{"formula": "Ba4Nb2O9", "sg": "P63/m", "xc": "r2SCAN", "density [g/cm³]": 5.49, "energy above competing phases [meV/atom]": -5, "cohesive energy [eV/atom]": 6.25}
{"formula": "Ni2TiO4 (nickel titanium oxide)", "sg": "Cmmm, No. 65", "xc": "r2SCAN", "density [g/cm³]": 5.27, "energy above competing phases [meV/atom]": 95, "cohesive energy [eV/atom]": 5.63}
{"formula": "NaAu2Ga intermetallic", "sg": "Pnma, No. 62", "xc": "r2SCAN", "density [g/cm³]": 10.37, "energy above competing phases [meV/atom]": 13, "cohesive energy [eV/atom]": 3.04, "states at Fermi level [per eV per atom]": 0.30}
{"formula": "MoPt4 intermetallic", "sg": "I4/m, No. 87", "xc": "r2SCAN", "density [g/cm³]": 19.16, "energy above competing phases [meV/atom]": -8, "cohesive energy [eV/atom]": 5.95, "states at Fermi level [per eV per atom]": 0.82}
{"formula": "Pd2Au3In3 intermetallic", "sg": "P-62m, No. 189", "xc": "r²SCAN+rVV10", "density [g/cm³]": 13.16, "energy above competing phases [meV/atom]": 7, "cohesive energy [eV/atom]": 3.90, "states at Fermi level [per eV per atom]": 0.20}
{"formula": "Sc4Ir2In5", "sg": "P2/m", "xc": "r2SCAN", "density [g/cm³]": 8.13, "energy above competing phases [meV/atom]": 9, "cohesive energy [eV/atom]": 4.52, "states at Fermi level [per eV per atom]": 0.54}
{"formula": "ZnAl2GeN4", "sg": "Pmn21, No. 31", "xc": "r²SCAN+rVV10", "density [g/cm³]": 4.76, "energy above competing phases [meV/atom]": -3, "cohesive energy [eV/atom]": 5.09}
{"formula": "Ba2AsI", "sg": "R-3m", "xc": "r²SCAN+rVV10", "density [g/cm³]": 4.80, "energy above competing phases [meV/atom]": -69, "cohesive energy [eV/atom]": 4.00}
{"formula": "Ir2TiAl", "sg": "I4/mmm", "xc": "r2SCAN", "density [g/cm³]": 13.33, "energy above competing phases [meV/atom]": 73, "cohesive energy [eV/atom]": 6.64, "states at Fermi level [per eV per atom]": 0.58}
{"formula": "TbMn6Ge6 (terbium manganese germanide)", "sg": "P6/mmm, No. 191", "xc": "r2SCAN", "density [g/cm³]": 8.09, "energy above competing phases [meV/atom]": 38, "states at Fermi level [per eV per atom]": 0.26}
{"formula": "In2Bi intermetallic", "sg": "P63/mmc, No. 194", "xc": "LDA", "density [g/cm³]": 9.02, "energy above competing phases [meV/atom]": 16, "states at Fermi level [per eV per atom]": 0.45}
{"formula": "LiSc3S4 (lithium scandium sulfide)", "sg": "C2/m, No. 12", "xc": "r2SCAN", "density [g/cm³]": 3.19, "energy above competing phases [meV/atom]": 0, "cohesive energy [eV/atom]": 5.27, "states at Fermi level [per eV per atom]": 0.36}